DFT results

orthorhombic Cu3 Ni3 Sn2 (Fmmm), +3% biaxial strain parallel to (100), zero out-of-plane strain by DFT-HSE06 => theoretical band gap 0.0 eV
2H-silicon carbide (P6_3mc), applied [1-100]–[11-20] shear of +3% by DFT-PBEsol => lowest optical phonon at the zone centre (negative if imaginary) 250.8 cm⁻¹, mean electronic relative permittivity 7.156, long-wavelength refractive index (mean over directions) 2.675 [measured: unstrained SiC (2H, P63mc): electronic permittivity 6.51 (in the basal plane), refractive index 2.6686 (at 500 nm)]
tetragonal Ge1 Hf1 V1 (P4/nmm) by PET-OMat-S (machine-learned potential) => volume 17 Å³ per atom
trigonal Be2 Hg1 Te4 Zn1 (P3m1) by DFT-PBEsol => volume 26 Å³ per atom
cubic Al1 C1 Ti3 (Pm-3m) by SCAN => volume 14 Å³ per atom
MgTa2S6 (Imm2) by DFT-r2SCAN => hole mass (harmonic mean over directions) 0.469 m_e
tetragonal Cu2 La1 Mg2 (I4/mmm) by DFT-r2SCAN => density of states within about 0.2 eV of the Fermi level 0.628 states/eV per atom
tetragonal In2 La1 Pd4 (I4/mmm) by DFT-HSE06 => theoretical band gap 0.0 eV
Ag3ScIn2Te6 (C2) by DFT-PBEsol => mean electron effective mass 0.19 electron masses
monoclinic Ca4 S1 Se7 Sn2 (Pm) by SevenNet-0 (machine-learned potential) => bulk modulus 34 GPa
monoclinic C1 N1 Ru2 Ti2 (Pm) by DFT-HSE06 => theoretical band gap 0.0 eV
rhombohedral As1 Se1 Tl1 Zn1 (R3m) by DFT-r2SCAN => density of states within about 0.2 eV of the Fermi level 0.024 states/eV per atom